Simulation summary

With r2SCAN+rVV10, we obtain for SmCoC2 [Cc] a theoretical density of 7.81 g/cm3, an energy above the lowest-energy combination of other phases of -109 meV per atom and a total density of states (TDOS) at EF of 0.16 per eV per atom.